First-principles data

1. tetragonal STO, substitutional Au on the Ti site, 1 of 8 replaced: r2SCAN+D3(BJ)-ATM energy of substitution 11.59 eV
2. cubic tin(II) telluride, substitutional W on the Sn site, 1 of 16 replaced: GGA-PBEsol (remark: doubtful) energy of substitution 3.67 eV
3. karrooite (magnesium dititanate) in Cmcm, substitutional In on the Ti site, 1 of 12 replaced: r²SCAN energy of substitution 7.43 eV
4. PtPd₃Al₃Si in R3, substitutional Ga on the Pt site, 1 of 4 replaced: MACE-MPA-0 (machine-learned potential) energy of substitution 2.61 eV
5. Mg₂LaSi₂ in P4/mmm, substitutional Pb on the Si site, 1 of 16 replaced: r²SCAN energy of substitution 0.77 eV
6. TaSn₃S₄Se₄ in P2/m, substitutional Te on the S site (next to 2 Sn and 1 Ta), 1 of 8 replaced: MS-B86bl (remark: doubtful: it includes the strain energy of another functional's geometry) energy of substitution 0.55 eV
7. VWCr₂ in P4/mmm, substitutional Hf on the W site, 1 of 8 replaced: DFT-LDA (remark: doubtful: it includes the strain energy of another functional's geometry) energy of substitution 0.70 eV
8. AuAl in P6̄m2, substitutional Sn on the Al site, 1 of 12 replaced: PBEsol+D3(BJ) (remark: doubtful: it includes the strain energy of another functional's geometry) energy of substitution 0.70 eV
9. Mg4LaZn8 in C2/m, Mn substituting for Mg, 1 in 8: vdW-DF (remark: doubtful: it includes the strain energy of another functional's geometry) energy of substitution 0.47 eV
10. H3Fe2O3Cl in R-3m, Co substituting for Fe (4-fold site), 1 in 8: r²SCAN (remark: doubtful: the reference from which the result counts may be unsound) energy of substitution 0.08 eV
11. V₂RhGa in I4/mmm, substitutional Zn on the Ga site, 1 of 8 replaced: GGA-PBEsol energy of substitution 0.79 eV
12. Ti₂InN MAX phase, substitutional Pd on the Ti site, 1 of 16 replaced: r²SCAN energy of substitution 2.12 eV